Simulation summary

| formula | case | method | remark | result |
|---|---|---|---|---|
| layered hexagonal (held flat) AlN with Mg on 4.17% of the cation sites and Ta on 2.08% of the cation sites | stress-free, one quasi-random Al45Mg2TaN48 cell | HSE06 on r2SCAN+rVV10 geometries | this method missed its lab check | calculated band gap (counting any defect levels) 3.33 eV |
| Ge-substituted Pca2₁ Hf0.25Zr0.75O2, 6.25% of cation sites | 0 GPa, Zr23Hf7Ge2O64 quasirandom supercell, single configuration | HSE06 on r2SCAN+rVV10 geometries | not checked against measurements | calculated band gap (counting any defect levels) 5.48 eV |
| magnesium-doped ZrO2 in the polar Pca2_1 phase, Mg on 3.12% of cation sites with compensating V_O on 1.56% of O sites | film orientation (111), -2% biaxial strain, Zr31MgO63 simulation cell, one quasi-random structure | HSE06 on r2SCAN+rVV10 geometries | not checked against measurements | calculated band gap (counting any defect levels) 5.17 eV |
| Ba-substituted m-phase HfO2 (P21/c) with a Ba cation fraction of 3.12% and a compensating O-vacancy fraction of 1.56% | epitaxial constraint: polar phase (111), biaxial strain +1%, orientation of lowest energy for this phase, 1 SQS, Hf31BaO63 | HSE06 on r2SCAN+rVV10 geometries | not checked against measurements | calculated band gap (counting any defect levels) 5.57 eV |
| layered Ruddlesden-Popper perovskite Sr3Ti2O7 | I4/mmm film in (001) orientation, strained +0.5% along both in-plane directions | r2SCAN+rVV10 | not checked against measurements | calculated band gap 2.32 eV |
| Mg-Ta co-doped h-BN-like AlN (25% Mg, 12.5% Ta of cation sites), constrained to be planar | 0 GPa, Al30Mg12Ta6N48 quasirandom supercell, single configuration | r2SCAN+rVV10 | the same calculation in HSE06 missed its lab check | calculated band gap (counting any defect levels) 1.27 eV |
| sphalerite-type AlN with Cr occupying 25% of the cation sublattice | 0 GPa, Al36Cr12N48 quasirandom supercell, single configuration | HSE06 on r2SCAN+rVV10 geometries | this method missed its lab check; an electronic state is unsure; a structure has almost no gap, so the k-mesh may be too coarse | calculated band gap (counting any defect levels) 0.93 eV |
| polar o-phase HfO2:Ce (12.5% of cations) with the Ce atoms clustered on neighbouring sites | unstrained Hf28Ce4O64 supercell | r2SCAN+rVV10 | not checked against measurements | calculated band gap (counting any defect levels) 2.34 eV |
| perovskite polymorph of BaZrO3 | space group I4/mcm, zero stress | HSE06 on r2SCAN+rVV10 geometries | not checked against measurements | calculated band gap 4.75 eV |
| antipolar orthorhombic (Pbca) Hf0.5Zr0.5O2 with Sc on 6.25% of the cation sites and compensating vacancies on 1.56% of the O sites | clamped to the polar phase's (111) plane at +3% biaxial strain, in its own lowest orientation, one quasi-random Hf15Zr15Sc2O63 cell | PBEsol | not checked against measurements | calculated band gap (counting any defect levels) 3.70 eV |
| Ti-substituted Hf0.5Zr0.5O2 with the tetragonal P42/nmc structure and an Ti cation fraction of 6.25% | epitaxial constraint: polar phase (001), biaxial strain +1%, orientation of lowest energy for this phase, 1 SQS, Hf15Zr15Ti2O64 | r2SCAN+rVV10 | not checked against measurements; the tetragonal cell is distorted, and is tetragonal only on average | calculated band gap (counting any defect levels) 3.91 eV |
| wurtzite AlN with Sc on 41.7% of the cation sites, with the dopants filling whole columns along c | stress-free, Al28Sc20N48 cell | r2SCAN | the same calculation in HSE06 missed its lab check | calculated band gap (counting any defect levels) 3.40 eV |
| Ca-substituted m-phase Hf0.5Zr0.5O2 (P21/c) with a Ca cation fraction of 9.38% and a compensating O-vacancy fraction of 4.69% | 0 GPa, Zr15Hf14Ca3O61 quasirandom supercell, single configuration | LDA | not checked against measurements | calculated band gap (counting any defect levels) 3.63 eV |
| anatase TiO2 supercell of 8 formula units with 1 Ti replaced by Bi and 1 H added interstitially | relaxed to zero stress, lowest-energy configuration sampled, SG P1 | HSE06 on r2SCAN+rVV10 geometries | not checked against measurements | calculated band gap 2.99 eV |
| rock salt Al0.67Sc0.33N with Lu on 16.7% of the cation sites | stress-free, one quasi-random Al24Sc16Lu8N48 cell | LDA | the same calculation in HSE06 missed its lab check | calculated band gap (counting any defect levels) 0.42 eV |
| oxygen-deficient Hf0.5Zr0.5O2 in the antipolar Pbca phase, with 1.56% of oxygen sites empty and no charge compensation | 0 GPa, Hf16Zr16O63 quasirandom supercell, single configuration | HSE06 on r2SCAN+rVV10 geometries | not checked against measurements | calculated band gap (counting any defect levels) 2.43 eV |
| La-substituted m-phase HfO2 (P21/c) with a La cation fraction of 6.25% and a compensating O-vacancy fraction of 1.56% | epitaxial constraint: polar phase (001), biaxial strain -2%, orientation of lowest energy for this phase, 1 SQS, Hf30La2O63 | HSE06 on r2SCAN+rVV10 geometries | not checked against measurements | calculated band gap (counting any defect levels) 5.20 eV |
| ZnO in the layered hexagonal phase, with the layers constrained to be flat | wz (0001) in-plane lattice, ε∥ = +2% | r2SCAN | the same calculation in HSE06 missed its lab check | calculated band gap 1.49 eV |
| periodic (001) heterostructure of rutile-structured TiO2 and SiO2 | (m, n) = (7, 1) cation layers, stress σ = 0, space group C2/m | HSE06 on r2SCAN+rVV10 geometries | not checked against measurements | calculated band gap 3.34 eV |
| polar orthorhombic (Pca21) HfO2 with Sn on 6.25% of the cation sites | (001) film at -2% biaxial strain, one quasi-random Hf30Sn2O64 cell | LDA | not checked against measurements | calculated band gap (counting any defect levels) 3.93 eV |
| polar orthorhombic (Pca21) ZrO2 with Sn on 25% of the cation sites | stress-free, one quasi-random Zr24Sn8O64 cell, uniform polarization reversal with the polar and spacer layers swapping roles | HSE06 on r2SCAN+rVV10 geometries | - | calculated band gap (at the transition state) 5.39 eV |
| wurtzite GaN with Mg on 4.17% of the cation sites and O on 4.17% of the anion sites | 0 GPa, Ga46Mg2N46O2 quasirandom supercell, single configuration | PBEsol | the same calculation in HSE06 missed its lab check | calculated band gap (counting any defect levels) 1.80 eV |
| Yb-substituted m-phase HfO2 (P21/c) with an Yb cation fraction of 6.25% and a compensating O-vacancy fraction of 1.56% | 0 GPa, Hf30Yb2O63 quasirandom supercell, single configuration | PBEsol | not checked against measurements; 4f levels left out | calculated band gap (counting any defect levels) 3.58 eV |
| w-AlN:B with B at 4.17% of cation sites | film orientation (0001), -1% biaxial strain, single quasi-random Al46B2N48 supercell, lowest unconstrained path located for switching 48 formula units | HSE06 on r2SCAN+rVV10 geometries | - | calculated band gap (at the transition state) 5.35 eV |